Calculated properties

SiZrO4 in Cmmm, No. 65 (at 3 GPa) was studied in GW (G0W0@PBE), where its theoretical minimum direct energy gap equals 3.289 eV.
Within HSE06@PBE, pyrite-type CdS2 is found to have a theoretical minimum direct energy gap of 2.433 eV.
ordered NaLiTe0.5Se0.5 in R3m, No. 160 was studied in PBEsol (remark: without LO-TO splitting), where its ω_max(Γ) equals 275 cm-1.
Within SevenNet-0 (machine-learned potential), Ti2SrPbO6 in P4/mmm, No. 123 is found to have an enthalpy of formation of -2.76 eV atom⁻¹.
Within r2SCAN, cubic Laves phase Pt2La is found to have a DOS within ~0.2 eV of EF of 0.380 states/eV per atom, a modulus of rigidity (Hill average) of 61.08 GPa, a modulus of elasticity (Hill average) of 161.7 GPa, an elastic modulus C11 of 216.8 GPa, an elastic modulus C12 of 120.8 GPa and an elastic modulus C44 of 71.75 GPa.
Within PBE+D3(BJ), VWS4 in P-6m2, No. 187 is found to have a volume of 17.0 Å³/atom.
Within PBEsol, CeBrCl2 in Pm, No. 6 is found to have a net spin moment of 0.25 μ_B/atom.
Within PBEsol, wurtzite InP is found to have a modulus of rigidity (Hill average) of 31.84 GPa, a modulus of elasticity (Hill average) of 82.52 GPa, an elastic modulus C11 of 112.9 GPa, an elastic modulus C12 of 49.21 GPa and an elastic modulus C13 of 37.58 GPa. Experimentally, InP (zincblende, F-43m) has a shear modulus of 36.5 GPa (isotropic polycrystal average) and a Young's modulus of 92 GPa (single crystal, 300 K, any direction within (111) plane, derived from measured elastic constants, ultrasound velocity).
Within PBE0@PBE, Hg2ZnTe3 in C2 is found to have a theoretical minimum direct energy gap of 1.956 eV.
SnIn3Cu2Au2 in Pmm2, No. 25 (-2% biaxial strain in the (010) plane) was studied in r2SCAN, where its theoretical E_gap equals 0.00 eV.
Within PBEsol, ordered HgS0.5Se0.5 in P3m1, No. 156 (+2% biaxial strain in the (0001) plane) is found to have an energy relative to the unstrained structure of 5.802 meV per atom and a mean in-plane stress σ∥ (positive = tensile) of 1.721 GPa.
Within rev-vdW-DF2, WNbTe4 in P-6m2, No. 187 (-1% biaxial strain in the (0001) plane) is found to have a volume of 25.9 Å³/atom.